First-principles data

Within HISS, V_O + 2 F near the m-HfO2(001)/a-SiO2 interface (0.2 Å into the monoclinic HfO2 from interface 1) (remark: one site in one model; includes a wider rearrangement of the stack; the same calculation in HSE06 missed its lab check) is found to have a height of the 0/-2 charge-state transition level above the valence band maximum of monoclinic HfO2 of 6.03 eV.